Formula, Case, Theory, Remark, Highest stable charge [e], Lowest stable charge [e]
baddeleyite-type hafnium dioxide, Hf-site La neighboring Hf-site Zr, HSE06 hybrid DFT, shallow levels aren't counted, 2, -1
GaN (gallium(III) nitride), N-site C neighboring N-site S, HSE06 hybrid DFT, shallow levels aren't counted, 1, 0